According to r2SCAN meta-GGA, tetragonal Ca2Ir4Ga3Sn (space group P-4m2, No. 115) has an elastic constant (C11) of 166 GPa, an elastic constant (C12) of 85.8 GPa, an elastic constant (C13) of 118 GPa, an elastic constant (C33) of 179 GPa, an elastic constant (C44) of 27.9 GPa and an elastic constant (C66) of 42.6 GPa.
According to r2SCAN meta-GGA, CaWB3 (space group P21/m) has a states at the Fermi level of 0.24 per eV per atom.
According to HSE06 hybrid DFT, trigonal Rb2Ti(PO4)2 (space group P-3, No. 147) has a calculated least direct gap of 4.55 eV and a calculated band gap with spin-orbit coupling of 4.53 eV.
At the r2SCAN meta-GGA level, cubic Na10CaSi12 (space group I-43m, No. 217) shows an electron effective mass of 0.64 electron masses.